{"compound": "O vacancy near the amorphous Al2O3/amorphous InGaZn4O7 interface", "system": "1.0 angstroms inside the InGaZn4O7 (amorphous) from interface 1", "method": "TASK", "remark": "one site in one model; one charge is only metastable; the glass itself may hold the carrier; a lower structure may be missing; the same calculation in HSE06 missed its lab check", "transition level above valence band of amorphous InGaZn4O7 (+2/+1) [eV]": 2.41}
{"compound": "O vacancy near the amorphous HfO2/amorphous InGaZn4O7 interface", "system": "4.0 Å from interface 1 in a-InGaZn4O7, coordinated by 1 In and 3 Zn", "method": "TASK", "remark": "one site in one model; the glass itself may hold the carrier; a nearby site is lower; a lower state of another sort isn't counted; not converged with the cell's size; a lower structure may be missing; the same calculation in HSE06 missed its lab check", "transition level above valence band of amorphous InGaZn4O7 (+2/0) [eV]": 1.53}